r²SCAN+rVV10 run on (101)-oriented alpha-cristobalite SiO2 with a silanol number of 4.9 OH/nm2 (all single silanols), reaction B-O-H* + InMe3 → B-O-InMe2* + CH4 (next cycle's ligand exchange; following O-H* + BCl3 → O-BCl2* + HCl and then O-BCl2* + H2O → O-BCl(OH)* + HCl and then O-BCl(OH)* + H2O → O-B(OH)2* + HCl; the grafted B is bonded to one O of the surface), lateral cell size 1.63 nm² (remark: other bonds change too) finished: energy of the slab's highest occupied state with respect to vacuum after reaction and desorption of any gaseous byproduct = -6.78 eV, E_LUMO of the reacted slab vs. vacuum (any gas-phase product removed) = -1.41 eV, μ_after − μ_before for the surface in this step (per cell, outward component, without any gaseous product) = 0.14 e Å